1. clean TiN(100), C atom (in C2H5; bonded to 3 H and C) of the adsorbed product of the step GaEt3 → GaEt2* + Et*, coverage 0.86 per nm²: r2SCAN ΔSCF on r2SCAN+rVV10 geometries (remark: its lab check passed, but had no case like this; the product may have lower forms) core-level C 1s binding energy (from the Fermi level, calibrated to one measured line) 285.15 eV
2. a-SiO2 with 4.1 surface OH sites per nm², band of the O-H stretch of hydrogen-bonded OH bonded to Si (the 2nd highest in wavenumber of 3 such; one mode per cell) at the reacting site before the step O-H* + (O)2Hf(NEtMe)2* → (O)3Hf(NEtMe)* + HNEtMe (earlier: Hf(NEtMe)4 binds at O-H and loses NEtMe as HNEtMe, then the grafted group loses NEtMe as HNEtMe to another O-H), 1.5 nm² cell: rev-vdW-DF2 (remark: not checked against measurements; one small patch, and a learned potential made the glass) infrared intensity (per cell, field normal to the surface) 21 km/mol
3. initially uncovered monoclinic-phase WO3 (001) facet following adsorption of 2.8 HF per square nanometre, 1.08 nm² cell: r2SCAN+rVV10 mean Bader charge (added H bonded to 1 O) 0.65 e, mean H-O bond length (added H bonded to 1 O) 0.980 Å
4. bixbyite indium(III) oxide in Ia-3, N substituting for O, net spin 1 μB at charge +2 and 0 μB at charge +1: HISS (remark: one charge is never the lowest (negative U); the host also self-traps holes; such values missed their lab check) vertical emission energy if radiative (hole capture at charge +1) 0.72 eV
5. near-interface Si vacancy at nitrided SiO2 on the polar faces of 4H-SiC, 1.3 Å into the 4H-SiC from interface 2, the C face, (000-1), of 4H-SiC against nitrided SiO2, at a site bonded to 2 C + 2 N: hybrid DFT (HSE06) (remark: one site in one model; includes a wider rearrangement of the stack; this method missed its lab check) vertical level above valence band of 4H-SiC (charge -1 to -2) 3.62 eV, relaxation energy after the vertical transition (charge -1 to -2) 0.61 eV, vertical level above valence band of 4H-SiC (charge -2 to -1) 2.39 eV, relaxation energy after the vertical transition (charge -2 to -1) 0.62 eV, mass-weighted displacement ΔQ between the charge states (-1/-2) 1.3 amu^½ Å
6. SiCl4* → SiCl3* + Cl* step on Si-terminated NbSi2(10-12) at a CH3O precoverage of 3.9 nm⁻², 1.53 nm² cell: rev-vdW-DF2 (remark: this method missed its lab check on clean surfaces' barriers) activation barrier from the adsorbed reactant 0.44 eV, energy of the transition state relative to the gas-phase reactant 0.04 eV, energy of the transition state less that on the clean surface, both relative to the gas 0.00 eV
7. Ba-doped polar orthorhombic Hf0.5Zr0.5O2 (Pca2₁) with Ba on 3.12% of cation sites and charge-compensating vacancies on 1.56% of O sites, (001) film at +1% biaxial strain, one quasi-random Zr16Hf15BaO63 cell, lowest unconstrained path found for polarization reversal in 32 formula units: DFT-PBEsol (remark: not checked against measurements; the path passes a structure below both polar states) switching barrier 27.2 meV per formula unit
8. argutite (germania), Tc substituting for Ge, charge 0, spin 3/2, about D2h symmetry, nucleus: Tc with 6 O at 1.97 to 1.98 Å, part of the defect and with the most spin: PBEsol on HSE06 geometries (remark: transition-metal guests' couplings missed their lab check; the orbital term is left out, and may be large) isotropic ⁹⁹Tc hyperfine coupling a -210 MHz, axial ⁹⁹Tc hyperfine coupling b (A∥ = a + 2b) -6.13 MHz
9. a-In-Ga-O (cation ratio In:Ga = 3:1), Ga atom (with a share of the trapped electrons; neighbours O at 1.89, 1.91, 2.05 and 2.10 Å; nearest metal In at 3.05 Å; 1.62 Å from the defect) at an O vacancy (charge 0; the missing O was bonded to 3 In and 1 Ga; nearest metals Ga at 1.6 Å, In at 2.0 Å, In at 2.3 Å, In at 2.7 Å and Ga at 3.4 Å): LAK ΔSCF on r2SCAN geometries (remark: not checked against measurements; a learned potential made the glass; it may ionize in a larger cell) core-level Ga 2p binding-energy shift (relative to its element's mean in the defect-free film) -0.60 eV
10. interface model of orthorhombic Hf0.5Zr0.5O2(100) on a-SiO2, added F atom (bonded to 1 Zr at 2.07 Å and 1 Hf at 2.17 Å with an angle of 123°; 0.7 Å into the orthorhombic Hf0.5Zr0.5O2 from the interface) at an O vacancy with added F (charge +1; 0.7 Å into the orthorhombic Hf0.5Zr0.5O2 from the interface) in a stack: hybrid DFT (HSE06) (remark: one small model of the interface; the alloy is an ordered stand-in) intrinsic-atomic-orbital (IAO) charge of F (ground state) -0.49 e
11. (Ca, Ti) co-doped layered hexagonal Al0.67Sc0.33N with 8.33% Ca and 8.33% Ti on the cation sites, layers held flat, stress-free, one quasi-random Al24Sc16Ti4Ca4N48 cell: DFT (r2SCAN) (remark: not checked against measurements) energy relative to the wurtzite phase 64.4 meV per formula unit
12. amorphous In-Ga-Zn-O (In:Ga:Zn = 2:3:1), O atom (bonded to 1 In and 2 Ga; 3.93 Å from the defect) at an O vacancy with one H 6.0 Å away (charge -1; as H on metal; the missing O was bonded to 1 In and 2 Ga; the metals nearest to the vacant site are In at 2.0 Å, Zn at 2.3 Å, Ga at 2.5 Å, Ga at 3.0 Å and In at 3.1 Å): HSE06 on r2SCAN geometries (remark: such values missed their lab check; a learned potential made the glass; it may ionize in a larger cell; metals trap two of the electrons, and in HSE06 such forms are almost never as stable as charge +1) quadrupole coupling C_Q of ¹⁷O 5.49 MHz
13. B1 magnesium oxide, N substituting for O paired with N substituting for O, charge +2, D2h symmetry, local vibrational mode: the highest of 2, mainly a stretch of N-N: DFT (r2SCAN) (remark: its lab check passed, but had no case like this) isotope shift of the harmonic wavenumber (¹⁵N in place of ¹⁴N at both of the defect's N) -44.5 cm-1
14. Zn segregated to the coincidence interface between Ru(0001) and Ta-terminated TaN(0001) in the WC structure, one solute atom per 1.01 nm², matched at 16:13 surface cells, rotated by 13.9°, TaN strained by 2.2% and 2.2%: DFT-PBEsol (remark: the same calculation in r2SCAN missed its lab check; an idealized interface, with no sites tried inside the TaN; the conductor would break within itself first) Rice-Wang change in the work of separation per solute atom (negative if embrittling) (solute on the TaN fracture surface) -0.63 eV
15. Mg-doped layered hexagonal ZnS (25% of cation sites, layers held flat), stress-free, one quasi-random Zn36Mg12S48 cell: DFT (r2SCAN) (remark: the same calculation in HSE06 missed its lab check) calculated band gap (counting any defect levels) 2.18 eV
16. amorphous In-Ga-Zn oxide (In:Ga:Zn = 2:1:2), O atom (bonded to 1 In, 2 Ga and 1 Zn; 2.68 Å from the defect) at interstitial H (charge -1; as H on metal; nearest metals Zn at 1.7 Å, Zn at 1.8 Å, In at 3.0 Å, Ga at 3.0 Å and In at 3.2 Å): LAK on r2SCAN geometries (remark: such values missed their lab check; a learned potential made the glass; usually not the lowest form at this charge) quadrupole coupling C_Q of ¹⁷O -2.07 MHz
17. tantalum interstitial in amorphous Si2N2O, charge 0, mean over cells: r2SCAN+rVV10 on r2SCAN geometries (remark: not checked against measurements; a learned potential made the glass; a lower path may be missing; a saddle is unconfirmed; the guest binds to a flaw of the glass in some cells) barrier to migrate 10 Å from its lowest site 5.34 eV
18. a-In-Zn-O (cation ratio In:Zn = 1:2), Zn atom (bonded to 4 O; 3.62 Å from the defect) at an O vacancy holding two H (charge +2; as one H on metal and a hydroxyl; the missing O was bonded to 1 In and 3 Zn; nearest metals Zn at 1.9 Å, Zn at 2.0 Å, In at 2.2 Å, Zn at 2.2 Å and Zn at 2.8 Å): HSE06 on r2SCAN geometries (remark: such values missed their lab check; a learned potential made the glass) quadrupole coupling C_Q of ⁶⁷Zn -9.9 MHz
19. baddeleyite (zirconium dioxide), Sr substituting for Zr paired with Cl substituting for O, charge -2, spin 1/2, on the O site with 3 Zr at a mean 2.09 Å, about C1 symmetry, nucleus: Zr with 7 O at 2.06 to 2.30 Å, 3.09 Å from the atom with the most spin: PBEsol on HSE06 geometries (remark: not checked against measurements) quadrupole coupling eQVzz/h of ⁹¹Zr 14.7 MHz
20. CNH2* on Al/Cu-terminated θ-CuAl2(101): optB88-vdW//rev-vdW-DF2 (remark: the same calculation in rev-vdW-DF2 missed its lab check) formation energy (against CH4(g), NH3(g) and H2(g)) 1.95 eV
21. BP in F-43m, in tension along [100], other stresses relaxed: DFT (r2SCAN) distance between the B-P neighbours that the load stretches most (at 0% tensile strain) 1.964 Å, distance between the B-P neighbours that the load stretches most (at 1% tensile strain) 1.968 Å, distance between the B-P neighbours that the load stretches most (at 2.5% tensile strain) 1.975 Å, distance between the B-P neighbours that the load stretches most (at 5% tensile strain) 1.988 Å, distance between the B-P neighbours that the load stretches most (at 7.5% tensile strain) 2.002 Å, distance between the B-P neighbours that the load stretches most (at 10% tensile strain) 2.018 Å
22. clean Si0.5Ge0.5(100)-p(2×2) with buckled dimers, O atom (bonded to O, and to Ge of the surface) of intact adsorbed O2, coverage 0.82 per nm²: r2SCAN on r2SCAN+rVV10 geometries (remark: one random arrangement of the alloy; at best metastable, as a reacted form is lower; less sure, as electrons probably drifted into a level that the hole pulls down) Bader charge of O (with the core hole, counting its charge) -0.36 e, adsorbate's gain of Bader electrons with the core hole (which overstates the charge transfer) 0.58
23. CN–H bond-breaking step HCN* → CN* + H* on Al-terminated D023-ZrAl3(110): harmonic transition-state theory on r2SCAN+rVV10//rev-vdW-DF2 (remark: the same calculation in rev-vdW-DF2 missed its lab check on barriers) log10 of the forward rate constant in s⁻¹ (200 °C) 2.5, log10 of the forward rate constant in s⁻¹ (300 °C) 4.4, log10 of the forward rate constant in s⁻¹ (400 °C) 5.8, log10 of the backward rate constant in s⁻¹ (300 °C, per site at unit coverages) 4.6, log10 of the reaction probability per collision from the gas (300 °C) 0.0
24. hexagonal pentatitanium trisilicide (Ti5Si3) in P63/mcm, migration of the F interstitial, in the fastest direction, along [001], under 1 bar of F2, as if the solution stayed dilute and no compound formed: PBEsol + harmonic transition-state theory on rescaled r2SCAN geometries and vibrations (remark: not checked against measurements; beyond the dilute limit, so only a formal value) log10 of the permeability in atoms/(m s) (100 °C) 45.9, log10 of the permeability in atoms/(m s) (400 °C) 33.1, log10 of the permeability in atoms/(m s) (800 °C) 27.3
25. (Si, Ce):Hf0.5Zr0.5O2, antipolar orthorhombic Pbca, Si/(all cations) = 3.12%, Ce/(all cations) = 3.12%, stress-free, one quasi-random Hf15Zr15SiCeO64 cell: HSE06 on r2SCAN+rVV10 geometries (remark: not checked against measurements) energy relative to the polar Pca21 phase 9.2 meV per formula unit
26. initially bare Ge(100), with buckled dimers (p(2×2)), after adsorbing 9.4 Cl per nm², removal of one surface atom as GeCl4(g), 1.28 nm² cell: rev-vdW-DF2//r2SCAN+rVV10 (remark: not checked against measurements; a rebuilt layer, which a real surface needn't reach; an upper bound) removal energy (at the easiest site found, with any ligands taken from the surface) 1.12 eV
27. amorphous In-Ga-Zn-O (In:Ga:Zn = 5:1:6), Zn atom (bonded to 4 O; 3.68 Å from the defect) at an O vacancy (charge 0; the missing O was bonded to 4 Zn; nearest metals Zn at 1.6 Å, Zn at 1.6 Å, Zn at 1.7 Å, Zn at 2.1 Å and Ga at 3.5 Å): LAK on r2SCAN geometries (remark: such values missed their lab check; a learned potential made the glass) quadrupole coupling C_Q of ⁶⁷Zn 23.0 MHz
28. the aqueous equilibrium [Ru(H2PO4)2(H2O)4]⁺ ⇌ [Ru(H2PO4)2(OH)(H2O)3] + H⁺, ligand, in any protonation state: phosphate: ωB97M-V/SMD//B3LYP-D4 with 12 explicit outer waters (remark: this method missed its lab check; the method's mean absolute error on like measurements is 1.6 log units) pKa at 25 °C 6.1, standard Gibbs energy of reaction at 25 °C 34.7 kJ/mol
29. reaction SiH3N(CH3)2* → N(CH3)2* + SiH3* on Ni/Si-terminated NiSi(111) precovered with 1.9 dmap per nm², 1.54 nm² cell, dmap: 1-dimethylamino-2-propoxide: RPBE//rev-vdW-DF2 (remark: the layer has a lower arrangement that the search missed; any barrier to entering the layer is left out) energy of the transition state relative to the gas-phase reactant 0.45 eV
30. Ta on the Si site at the (113) twin boundary in C54 TiSi2, one solute atom per 0.72 nm², with a the shortest axis and c the longest: RPBE (remark: not checked against measurements; the fracture surfaces are metastable) Rice-Wang change in the work of separation per solute atom (negative if embrittling) (solute left where the cleavage finds it) 0.96 eV
31. wurtzite GaN in P63mc, B on Ga's site next to interstitial N, charge +2, Cs symmetry, local vibrational mode: the 9th highest of 11, in a phonon gap: DFT (r2SCAN) (remark: its lab check passed, but had no case like this) harmonic wavenumber 436 cm-1, harmonic wavenumber (¹⁵N in place of ¹⁴N at the defect's N) 433 cm-1, harmonic wavenumber (¹⁰B in place of ¹¹B at the defect's B) 438 cm-1
32. 3C-gallium phosphide, H at an interstitial site paired with a Ga-site vacancy, charge 0, spin 1, about C3v symmetry, nucleus: Ga with 4 P at 2.36 Å, 4.6 Å from the atom with the most spin, mean of 3 alike: DD-PBE0 on HSE06 geometries (remark: the isotropic part lacks core polarization) isotropic ⁶⁹Ga hyperfine coupling a -5.17 MHz, axial ⁶⁹Ga hyperfine coupling b (A∥ = a + 2b) -0.13 MHz